Calculated properties

Task: estimate the HSE06 result for neutral Ge on the Al site in trigonal Al3AgLa3Ge2 (space group No. 157) (27-atom supercell, elemental reference states) (remark: doubtful: it includes the strain energy of another functional's geometry).
Answer: defect formation enthalpy ΔHf 0.0 eV

Q: What does MN12-SX give for rhombohedral V2MgCa2O8 (space group No. 166)?
A: The calculated bandgap energy is 5.3 eV.

Q: What does PBEsol give for the (11-20) surface of Co3Zn (space group R-3m) (5.0 Å film)?
A: The average DOS within approximately ±0.2 eV of the Fermi level is 0.973 states/eV per atom, the spin polarisation near the Fermi level is -66.06 % and the largest on-site spin moment is 1.856 μB.

Q: What does PET-OMAD-S (machine-learned potential) give for monoclinic GaAl3AsP2Bi (space group No. 8)?
A: The transverse sound velocity vt of the polycrystalline aggregate is 2.679 km s⁻¹ and the Debye temperature from elastic constants is 310.8 K.